Within LAK on r²SCAN geometries, an O atom (bonded to 1 In and 3 Zn at 1.85 to 2.24 Å) in am-InGaZnO₄ (defect-free, quenched sample 4) (remark: such values missed their lab check; a learned potential made the glass) is found to have a ¹⁷O quadrupole coupling constant (C_Q) of 2.88 MHz.
An O atom (bonded to 4 In; 3.63 Å from the defect) at interstitial H (charge +1; as a hydroxyl; nearest metals Zn at 2.4 Å, Zn at 2.5 Å, Zn at 2.6 Å, In at 2.7 Å and Zn at 2.8 Å) in amorphous In-Zn oxide (In:Zn = 1:3) was studied in LAK on r²SCAN geometries (remark: such values missed their lab check; a learned potential made the glass; includes a lasting rearrangement of the glass), where its ¹⁷O quadrupole coupling constant (C_Q) equals 3.28 MHz.
Within LAK on r²SCAN geometries, an O atom (bonded to 4 Zn; 3.10 Å from the defect) at an O vacancy holding one H (charge +1; as H on metal; the missing O was bonded to 2 In and 2 Zn; nearest metals Zn at 1.9 Å, In at 2.0 Å, In at 2.2 Å, Zn at 2.4 Å and Zn at 3.0 Å) in amorphous InGaZnO_x (In/Ga/Zn molar ratio 5/1/6) (remark: such values missed their lab check; a learned potential made the glass) is found to have a ¹⁷O quadrupole coupling constant (C_Q) of -1.50 MHz.
An O atom (bonded to 2 In and 2 Zn; 2.91 Å from the defect) at an O vacancy holding one H (charge -1; as H on metal; the missing O was bonded to 3 In; nearest metals In at 1.5 Å, In at 2.2 Å, Ga at 2.5 Å, In at 2.7 Å and In at 3.5 Å) in amorphous InGaZnO_x (In/Ga/Zn molar ratio 3/1/2) was studied in r2SCAN meta-GGA (remark: such values missed their lab check; a learned potential made the glass; it may ionize in a larger cell; metals trap two of the electrons, and in HSE06 such forms are almost never as stable as charge +1; includes a lasting rearrangement of the glass), where its ¹⁷O quadrupole coupling constant (C_Q) equals -2.11 MHz and its quadrupolar asymmetry equals 0.12.
An O atom (bonded to 3 In; 1.48 Å from the defect) at an O vacancy holding one H (charge +1; as H on metal; the missing O was bonded to 3 In; nearest metals In at 1.6 Å, In at 2.2 Å, In at 2.4 Å, In at 3.1 Å and In at 3.8 Å) in amorphous In2O3 was studied in LAK on r²SCAN geometries (remark: such values missed their lab check; a learned potential made the glass; includes a lasting rearrangement of the glass), where its ¹⁷O quadrupole coupling constant (C_Q) equals 4.99 MHz.
Within r²SCAN with semicore states, an O atom (bonded to 2 Ga and 1 Zn at 1.81 to 1.99 Å) (the 2nd highest in coupling of 3 such) in amorphous Ga-Zn oxide (Ga:Zn = 2:1) (defect-free, quenched sample 1) (remark: such values missed their lab check; a learned potential made the glass) is found to have a ¹⁷O quadrupole coupling constant (C_Q) of 5.46 MHz.
An O atom (bonded to 1 Ga and 2 Zn; 3.78 Å from the defect) at an O vacancy (charge +2; the missing O was bonded to 1 Ga and 3 Zn; nearest metals Ga at 2.5 Å, Zn at 2.6 Å, Zn at 2.7 Å, Zn at 2.8 Å and Ga at 3.6 Å) in amorphous Ga-Zn oxide (Ga:Zn = 1:1) was studied in LAK on r²SCAN geometries (remark: such values missed their lab check; a learned potential made the glass; includes a lasting rearrangement of the glass), where its ¹⁷O quadrupole coupling constant (C_Q) equals 4.63 MHz.
Within r2SCAN meta-GGA, an O atom (bonded to 3 Ga; 2.91 Å from the defect) at interstitial H (charge -1; as H on metal; nearest metals Ga at 1.6 Å, Ga at 2.5 Å, Ga at 2.6 Å, Ga at 2.8 Å and Ga at 3.7 Å) in amorphous Ga2O3 (remark: such values missed their lab check; a learned potential made the glass; usually not the lowest form at this charge; includes a lasting rearrangement of the glass) is found to have a ¹⁷O quadrupole coupling constant (C_Q) of 6.71 MHz and a quadrupolar asymmetry of 0.61.
Within HSE06 on r²SCAN geometries, an O atom (bonded to 1 In, 1 Ga and 1 Zn; 3.72 Å from the defect) at an O vacancy holding one H (charge -1; as H on metal; the missing O was bonded to 2 In and 1 Zn; nearest metals In at 1.6 Å, In at 2.1 Å, In at 2.2 Å, Zn at 2.6 Å and Zn at 3.1 Å) in amorphous In-Ga-Zn oxide (In:Ga:Zn = 3:1:1) (remark: such values missed their lab check; a learned potential made the glass; it may ionize in a larger cell; metals trap two of the electrons, and in HSE06 such forms are almost never as stable as charge +1) is found to have a ¹⁷O quadrupole coupling constant (C_Q) of 4.30 MHz.
Within HSE06 on r²SCAN geometries, an O atom (bonded to 1 In, 1 Ga and 2 Zn; 2.52 Å from the defect) at an O vacancy holding one H (charge -1; as H on metal; the missing O was bonded to 2 In and 2 Zn; nearest metals Zn at 2.0 Å, In at 2.1 Å, In at 2.3 Å, Zn at 2.4 Å and Ga at 2.7 Å) in amorphous In-Ga-Zn oxide (In:Ga:Zn = 2:1:2) (remark: such values missed their lab check; a learned potential made the glass; it may ionize in a larger cell; metals trap two of the electrons, and in HSE06 such forms are almost never as stable as charge +1) is found to have a ¹⁷O quadrupole coupling constant (C_Q) of 2.90 MHz.
An O atom (bonded to 1 In, 1 Ga and 1 Zn; 3.22 Å from the defect) at an O vacancy holding one H (charge -1; as H on metal; the missing O was bonded to 1 In, 1 Ga and 1 Zn; nearest metals Ga at 1.4 Å, In at 1.8 Å, Zn at 2.2 Å, In at 3.2 Å and Zn at 3.3 Å) in amorphous In-Ga-Zn oxide (In:Ga:Zn = 4:2:3) was studied in HSE06 on r²SCAN geometries (remark: such values missed their lab check; a learned potential made the glass; it may ionize in a larger cell; metals trap two of the electrons, and in HSE06 such forms are almost never as stable as charge +1), where its ¹⁷O quadrupole coupling constant (C_Q) equals 3.51 MHz.
Within r2SCAN meta-GGA, an O atom (bonded to 3 Ga; 2.75 Å from the defect) at an O vacancy (charge +2; the missing O was bonded to 1 In and 2 Ga; nearest metals Ga at 2.1 Å, Ga at 2.3 Å, Ga at 2.5 Å, In at 2.9 Å and Ga at 2.9 Å) in amorphous InGaZnO_x (In/Ga/Zn molar ratio 1/4/1) (remark: such values missed their lab check; a learned potential made the glass) is found to have a ¹⁷O quadrupole coupling constant (C_Q) of 5.72 MHz and a quadrupolar asymmetry of 0.46.